Crystal; Space group; Case; Method; Remark; Stored defect energy after relaxation [eV]
gallium phosphide; F-43m, No. 216; Ga primary knock-on atom (PKA), E_recoil = 13.1 eV, single run, T = 0 K, N = 144 atoms, CN = 4 (P), PKA direction [-1 1 0.2], 43° off the PKA→P bond vector, impact parameter b = 0.5 Å to Ga 3.8 Å ahead; RPBE on r2SCAN geometries; not checked against measurements; 5.65
HfO2; -; recoiling Hf atom, monoclinic baddeleyite structure, axes a < b < c, β = 99°, bonded to 7 O, 192-atom cell at 0 K, kicked along [-1 0.71 -0.52], 22° from pointing at a bonded neighbour, on a line that passes 0.8 Å from the O atom 4.9 Å ahead, one trajectory after a recoil of 32.6 eV; RPBE on r2SCAN geometries; not checked against measurements; 4.81